Calculated properties

formula; symmetry; system; theory; result
rock-salt SrO; Fm-3m; -1% biaxial strain in the (001) plane; DFT-PBEsol; "energy relative to the unstrained cell 2.363 meV/atom; mean in-plane stress, positive in tension -2.211 GPa"
cubic BAs; F-43m; biaxially strained by -1.5% in the (001) plane; PET-OMat-S+D3(BJ) (machine-learned potential); "energy relative to the unstrained cell 6.225 meV/atom; mean in-plane stress, positive in tension -4.922 GPa"
Ga2AlNAs2; I-4m2; +1% biaxial strain in the (001) plane; PET-OMAD-S+D3(BJ) (machine-learned potential); "energy relative to the unstrained cell 1.340 meV/atom; mean in-plane stress, positive in tension 1.234 GPa"
B3 BeS; -; -3% uniaxial deformation along [111]; PET-OMAD-S (machine-learned potential); "energy relative to the unstrained cell 7.692 meV/atom; uniaxial stress, positive in tension -5.772 GPa"
tetragonal GeSi3; P-4m2; +3.6% equibiaxial strain in (110), other strain components zero; PET-OMAD-S (machine-learned potential); "energy relative to the unstrained cell 28.85 meV/atom; mean in-plane stress, positive in tension 5.792 GPa"
rock-salt BaSe; Fm-3m; -1% biaxial strain in the (001) plane; PET-MAD-S 1.6 (machine-learned potential); "energy relative to the unstrained cell 2.274 meV/atom; mean in-plane stress, positive in tension -1.041 GPa"
InP; -; biaxially strained by -1% in the (111) plane; PET-OMat-S (machine-learned potential); "energy relative to the unstrained cell 2.071 meV/atom; mean in-plane stress, positive in tension -1.286 GPa"
rhombohedral MgGeN2; R-3m; biaxially strained by +1.5% in the (0001) plane; PET-MAD-S 1.6+D3(BJ) (machine-learned potential); "energy relative to the unstrained cell 7.767 meV/atom; mean in-plane stress, positive in tension 8.671 GPa"
tetragonal Al2BAs3; I-4m2; -1.5% equibiaxial strain in (110), other strain components zero; PET-MAD-S 1.6 (machine-learned potential); "energy relative to the unstrained cell 5.713 meV/atom; mean in-plane stress, positive in tension -3.162 GPa"
marcasite-type RuAs2; Pnnm; +1% biaxial strain in the (001) plane; DFT-PBEsol; "energy relative to the unstrained cell 4.299 meV/atom; mean in-plane stress, positive in tension 4.191 GPa"
MgZnO2; P3m1; +1.5% uniaxial strain along [0001]; PBEsol+D3; "energy relative to the unstrained cell 0.550 meV/atom; uniaxial stress, positive in tension 1.002 GPa"
CaCd2P2; P-3m1; +1.2% biaxial strain in the (0001) plane; PET-OMAD-S (machine-learned potential); "energy relative to the unstrained cell 2.613 meV/atom; mean in-plane stress, positive in tension 1.577 GPa"
rhombohedral LiScS2; R-3m; +1.5% uniaxial deformation along [1-100]; PET-MAD-S 1.6 (machine-learned potential); "energy relative to the unstrained cell 1.519 meV/atom; uniaxial stress, positive in tension 1.803 GPa"
zinc-blende CdSe; F-43m; ε = -2.4% along [001], all other strain components zero; bond-order (force field); "energy relative to the unstrained cell 3.912 meV/atom; uniaxial stress, positive in tension -1.957 GPa"
SiGe; P-6m2; +1.2% biaxial strain in the (0001) plane; DFT-r2SCAN; "energy relative to the unstrained cell 3.847 meV/atom; mean in-plane stress, positive in tension 2.492 GPa"
orthorhombic BN; Fmm2; biaxially strained by +1.5% in the (010) plane; DFT (LDA); "energy relative to the unstrained cell 12.95 meV/atom; mean in-plane stress, positive in tension 15.87 GPa"